PBEsol predicts that NaYLuF7 (space group Amm2) (remark: doubtful) has a hole effective mass (harmonic mean over directions) of 3.053 m₀. r2SCAN gives Al₃BP₃Sb (space group No. 38) a hole effective mass (harmonic mean over directions) of 0.283 m₀. SOGGA predicts that YInS2 (space group R-3m) has a hole effective mass (harmonic mean over directions) of 0.260 m₀, a modulus of rigidity (Hill average) of 28.39 GPa, an aggregate Young's modulus Y (VRH) of 71.29 GPa, a C11 of 86.07 GPa and a C12 of 22.44 GPa. TASK predicts that CdZn₃Se₃Te (space group No. 8) (remark: doubtful) has a hole effective mass (harmonic mean over directions) of 0.409 m₀. TASK predicts that Zn₃S₂Te (space group No. 186) has a hole effective mass (harmonic mean over directions) of 0.356 m₀. rSCAN gives CsCdSb (space group P63/mmc) a hole effective mass (harmonic mean over directions) of 0.060 m₀. r2SCAN gives CaTlInBr₂Cl₂ (space group No. 8) a hole effective mass (harmonic mean over directions) of 1.855 m₀, a maximum zone-centre vibrational frequency of the computational cell of 235.2 cm-1 and an enthalpy of mixing ΔH_mix from the Cm end members CaTlInBr₄ and CaTlInCl₄ of 3.546 meV/atom. LDA predicts that In₄S₄TeSe (space group No. 44) (remark: doubtful) has a hole effective mass (harmonic mean over directions) of 0.568 m₀. PBEsol predicts that BaMgS₂ (space group No. 59) has a hole effective mass (harmonic mean over directions) of 0.565 m₀, a modulus of rigidity (Hill average) of 26.93 GPa, an aggregate Young's modulus Y (VRH) of 69.11 GPa, a VRH Poisson's ratio of 0.283, a longitudinal wave speed c_L in a polycrystal of 4.843 km/s and an isotropic aggregate V_S of 2.664 km/s. rVV10 predicts that HPbSeCl (space group No. 12) has a hole effective mass (harmonic mean over directions) of 0.635 m₀ and a maximum zone-centre vibrational frequency of the computational cell of 2261 cm-1. PBEsol gives RbNaZnSe₂ (space group No. 119) a hole effective mass (harmonic mean over directions) of 1.012 m₀, a modulus of rigidity (Hill average) of 12.26 GPa, an aggregate Young's modulus Y (VRH) of 31.46 GPa, a C11 of 51.16 GPa and a C12 of 17.17 GPa. LDA gives KNaBa2Br6 (space group R3) a hole effective mass (harmonic mean over directions) of 1.074 m₀. r2SCAN gives K₂I₃Br (space group No. 12) (remark: doubtful) a hole effective mass (harmonic mean over directions) of 3.719 m₀. PBEsol predicts that Au₂SiS₃ (space group No. 36) has a hole effective mass (harmonic mean over directions) of 0.679 m₀, a modulus of rigidity (Hill average) of 8.75 GPa, an aggregate Young's modulus Y (VRH) of 22.06 GPa, a VRH Poisson's ratio of 0.261 and a longitudinal wave speed c_L in a polycrystal of 2.088 km/s. WC predicts that Na₂Zn₂PAs (space group No. 187) (remark: doubtful) has a hole effective mass (harmonic mean over directions) of 0.129 m₀. LDA gives NaCd₂InS₄ (space group No. 121) a hole effective mass (harmonic mean over directions) of 0.416 m₀.